* Ti6CuZn [P4/mmm], neutral point defect Ti_{Cu}, periodic cell with 32 atoms: DFT (r2SCAN) density of states within about 0.4 eV of the Fermi energy 1.236 states/eV per atom
* Pd15SeTe16 [P-3m1]: DFT (PBEsol) density of states within about 0.4 eV of the Fermi energy 0.518 states/eV per atom
* Hf4ZnInN2 [P-6m2], neutral point defect Hf_{Zn}, periodic cell with 32 atoms: hybrid DFT (HSE06) density of states within about 0.4 eV of the Fermi energy 0.348 states/eV per atom
* Pt2NiAl3 [P-4m2], point defect Hg_{Al} (site 1 of 3), 1 out of 12: DFT (PBEsol) density of states within about 0.4 eV of the Fermi energy 0.521 states/eV per atom
* ScSn2Ge [Cmcm]: hybrid DFT (HSE06) density of states within about 0.4 eV of the Fermi energy 0.286 states/eV per atom
* HfZnAl2 [P4/mmm], point defect In_{Zn}, 1 out of 8: DFT (r2SCAN) density of states within about 0.4 eV of the Fermi energy 0.242 states/eV per atom
* MoGeSi [Fmm2]: DFT (r2SCAN) density of states within about 0.4 eV of the Fermi energy 0.135 states/eV per atom
* Fe7CoB4 [Amm2], neutral Co-on-Fe antisite (site 5 of 5), 36-atom cell: r2SCAN+rVV10 density of states within about 0.4 eV of the Fermi energy 0.498 states/eV per atom, spin polarisation in the vicinity of the Fermi level -47.85 %, total magnetization of the cell 51.69 μB, largest on-site spin moment 2.641 μB
* Fe7Al [I4/mmm], Si substituting for Al, 1 in 4: DFT (PBEsol) density of states within about 0.4 eV of the Fermi energy 0.992 states/eV per atom, spin polarisation in the vicinity of the Fermi level 15.04 %, total magnetization of the cell 54.38 μB, largest on-site spin moment 2.279 μB
* CaPdPtGe2 [I-4m2], point defect Co_{Pd}, 1 out of 5: DFT (PBEsol) density of states within about 0.4 eV of the Fermi energy 0.540 states/eV per atom, spin polarisation in the vicinity of the Fermi level -2.68 %, total magnetization of the cell 0.640 μB, largest on-site spin moment 0.599 μB
* NiCuSn2 [Pmma]: DFT (r2SCAN) density of states within about 0.4 eV of the Fermi energy 0.462 states/eV per atom
* ZrNiAuAl [P-6m2]: OFR2 density of states within about 0.4 eV of the Fermi energy 0.461 states/eV per atom